Simulation summary

HSE run on Ta3NbW2C3 (P3m1, No. 156), P3m1 order with 12% unlike pairs finished: calculated energy gap = 0.00 eV
HSE run on Ag2CuAsS4 (Aem2, No. 39) finished: calculated energy gap = 0.00 eV
GGA-PBEsol run on SrMg2Cu2 (I4/mmm, No. 139) finished: calculated energy gap = 0.00 eV
HSE run on MgScIr4 (F-43m, No. 216), +1% uniaxial strain along [111] finished: calculated energy gap = 0.00 eV
TM run on BeAs2 (C2/c, No. 15), at 12 GPa finished: calculated energy gap = 0.34 eV
HSE run on Sr2LiAl7 (P-4m2, No. 115) finished: calculated energy gap = 0.00 eV
MGGAC run on MgCd4S2Se3 (R3m, No. 160) finished: calculated energy gap = 2.01 eV
r2SCANh run on Ac2SiI2 (P-3m1, No. 164), +2% biaxial strain in the (0001) plane, other dimensions held finished: calculated energy gap = 1.06 eV
HSE run on Y3Pt4As4 (Immm), on the lattice of Y3Ni4As4 finished: calculated energy gap = 0.00 eV
HSE run on SrTa2O6 (strontium metatantalate) (P-31m, No. 162), +2.4% biaxial strain in the (10-10) plane finished: calculated energy gap = 5.98 eV; vs lab value: unstrained SrTa2O6 (phase not stated): band gap 4.4 eV (powder)
MGGAC run on Bi2Se3 (bismuth triselenide) (R-3m, No. 166) finished: calculated energy gap = 0.00 eV; vs lab value: band gap 0.27 eV (tetradymite, 298 K)
HSE run on Fe2Al3Sn (Fd-3m, No. 227) finished: calculated energy gap = 0.00 eV